Calculated properties

Y8SbAs3Te4 [R-3m] was studied in r2SCAN+rVV10, where its ΔEf equals -1.7 eV per atom.
Within r2SCAN+rVV10, NaTl2RuCl6 [Fm-3m] is found to have a calculated minimum direct band gap of 0.61 eV and a calculated band gap including spin-orbit coupling of 0.18 eV.
Within r2SCAN, TiMnB [P-62m] is found to have a Ti-3d N(EF) per eV per Ti atom of 0.47, a Mn-3d N(EF) per eV per Mn atom of 0.45 and a B-2p N(EF) per eV per B atom of 0.14.
Within r2SCAN, Ti5FeSb2 [I4/mcm] is found to have a total DOS at the Fermi energy calculated with SOC of 0.92 per eV per atom.
Pd2RhTe2 [Ibam] was studied in HSE06, where its calculated band gap including spin-orbit coupling equals 0.00 eV.
Within r2SCAN, CaLa7Sc8O24 [Pm] is found to have a net spin moment of 0.0 Bohr magnetons per atom.
Li2Cu5Si4O14 [P-1] was studied in HSE06, where its calculated minimum direct band gap equals 4.10 eV.
BaLa2Zn6 [P6/mmm] was studied in r2SCAN, where its volume equals 24 Å³ per atom.